Simulation summary

| Formula | Space group | Case | Method | Remark | Result |
|---|---|---|---|---|---|
| Rb₂TiBr₂Cl₄ | I4/mmm | - | r2SCAN+D3(BJ) | - | enthalpy of formation -2.08 eV per atom |
| K3AgCl4 | Cmmm | - | DFT-r2SCAN | doubtful | mh* (harmonic average over directions) 4.667 mₑ |
| TaMo₅ | Cmmm | under an applied pressure of 10 GPa | EAM (force field) | - | lowest optical-branch frequency at the BZ center (negative for an imaginary mode) 145.1 cm⁻¹ |
| Mg₂HgZnS₄ | I4̄2m | - | DFT-r2SCAN | - | mean high-frequency relative permittivity 5.085; n∞ (orientational average) 2.255; birefringence (ne − no) -0.079 |